{"formula": "V2Au", "sg": "C2/m", "case": "(001) facet, 17.7 Å thin film", "xc": "PBEsol", "surface energy γ [J m-2]": 1.81}